Computed values

InSnTe [R-3m] was studied in r²SCAN, where its crystallographic density Dx equals 5.39 g/cm^3, its energy relative to the most stable decomposition products equals 14 meV/atom and its cohesive energy equals 2.95 eV/atom. K2Na3B3 [P-4m2] was studied in r²SCAN, where its crystallographic density Dx equals 1.17 g/cm^3, its energy relative to the most stable decomposition products equals 40 meV/atom, its cohesive energy equals 2.95 eV/atom and its DOS at the Fermi level equals 0.39 per eV per atom. Within r²SCAN, Mg2 Te3 Zn1 [Cmc2₁] is found to have a crystallographic density Dx of 4.29 g/cm^3, an energy relative to the most stable decomposition products of 12 meV/atom and a cohesive energy of 2.84 eV/atom. Within r²SCAN, Ga1 Hf1 N1 [Pma2] (no spin) is found to have a crystallographic density Dx of 9.98 g/cm^3, a cohesive energy of 5.88 eV/atom and a DOS at the Fermi level of 0.275 per eV per atom. In1 Pd3 Si4 [P2₁/m] was studied in r²SCAN, where its crystallographic density Dx equals 6.58 g/cm^3, its energy relative to the most stable decomposition products equals 99 meV/atom, its cohesive energy equals 4.49 eV/atom and its DOS at the Fermi level equals 0.30 per eV per atom. Within r²SCAN, Fe1 Ge1 Na1 O4 [Pnma] is found to have a crystallographic density Dx of 5.06 g/cm^3, an energy relative to the most stable decomposition products of 46 meV/atom and a cohesive energy of 4.79 eV/atom. Within r²SCAN, SrIn2WTe6 [P1] is found to have a crystallographic density Dx of 5.96 g/cm^3, an energy relative to the most stable decomposition products of 53 meV/atom, a cohesive energy of 3.44 eV/atom and a DOS at the Fermi level of 0.14 per eV per atom. Within r²SCAN+U, F4 Fe1 Li2 [I4₁/amd] is found to have a crystallographic density Dx of 3.45 g/cm^3 and an energy relative to the most stable decomposition products of 58 meV/atom. Within r²SCAN+U, Cu1 O3 Sc1 [R3c] is found to have a crystallographic density Dx of 4.97 g/cm^3 and an energy relative to the most stable decomposition products of 130 meV/atom. Be2 Mg1 V1 [P3m1] was studied in r²SCAN, where its crystallographic density Dx equals 2.95 g/cm^3, its energy relative to the most stable decomposition products equals 394 meV/atom, its cohesive energy equals 3.29 eV/atom and its DOS at the Fermi level equals 0.53 per eV per atom. Zn3Mo2N4 [P-3m1] was studied in r²SCAN, where its crystallographic density Dx equals 7.45 g/cm^3, its energy relative to the most stable decomposition products equals 29 meV/atom, its cohesive energy equals 4.23 eV/atom and its DOS at the Fermi level equals 0.12 per eV per atom. Within r²SCAN+rVV10, MgBeB4C4 [Cm] is found to have a crystallographic density Dx of 2.41 g/cm^3, an energy relative to the most stable decomposition products of 38 meV/atom and a cohesive energy of 6.33 eV/atom.